Simulation summary

| Compound | Symmetry | Case | Theory | Remark | Dissociative chemisorption energy of H2O with fragments on neighbouring sites at the r²SCAN level [eV] |
|---|---|---|---|---|---|
| MgZr3Zn4(001) surface | I4/mmm | - | DFT (r2SCAN) | on the MgZr side of (001), next to Mg and Zr | -2.21 |
| ordered Hf0.5Zr0.5Zn(110) surface | Fm-3m | - | DFT (r2SCAN) | on (110), O next to Hf and Zr, H to Hf, Zn and Zr | -3.45 |
| MnNi5(131) surface | Cmmm | - | DFT (r2SCAN) | on (131), next to Mn and Ni | -1.26 |
| Zr7N8(-212) surface | P-1 | - | DFT (r2SCAN) | on (−212), O next to Zr, H to N | -1.67 |
| TiIrO4(010) surface | Cmmm | - | DFT (r2SCAN) | on (010), O next to Ti, H to O | -1.17 |
| Ta3MnRu4(100) surface | P4/mmm | - | DFT (r2SCAN) | on the TaMnRu2 side of (100), O next to Ta, H to Mn, Ru and Ta | -2.30 |
| Cu5Au4 | I4/mmm | (110) surface | DFT (r2SCAN) | on (110), O next to Au and Cu, H to Au | 0.59 |
| CaAg(010) surface | Cmcm | - | DFT (r2SCAN) | on (010), O next to Ca, H to Ag and Ca | -2.19 |
| Zr5Co4Ni | P4/mmm | (001) surface | DFT (r2SCAN) | on the Zr side of (001), next to Zr | -3.24 |
| La5Sn2Te2 | Cmce | (100) surface | DFT (r2SCAN) | on (100), next to La | -3.19 |
| Ni3PdGe4 | P21/m | (012) surface | DFT (r2SCAN) | on (012), O next to Ge, H to Ni and Pd | -0.37 |
| ScIn2 | Cmmm | (010) surface | DFT (r2SCAN) | on (010), next to Sc | -1.42 |